CuY₂P [Amm2] by r²SCAN -> unscreened intraband plasma energy 2.98 eV, minimum Drude plasma frequency over polarization directions 2.00 eV, energy of the lowest plasmon mode 15.33 eV, solar absorptance α_s (opaque) 57 %, visible transmittance T_vis at a film thickness of 10 nm 42 %, width of the hyperbolic region 0.00 eV
AlPtRuHf [I4̄m2] by r²SCAN -> unscreened intraband plasma energy 4.94 eV, minimum Drude plasma frequency over polarization directions 1.03 eV, energy of the lowest plasmon mode 19.33 eV, solar absorptance α_s (opaque) 44 %, visible transmittance T_vis at a film thickness of 10 nm 22 %, width of the hyperbolic region 1.55 eV